Simulation summary

* YTaIr (Imma, orthorhombic): r2SCAN meta-GGA Bader partial charge averaged over Y sites 1.59 e, Bader partial charge averaged over Ta sites 0.41 e, Bader partial charge averaged over Ir sites -2.00 e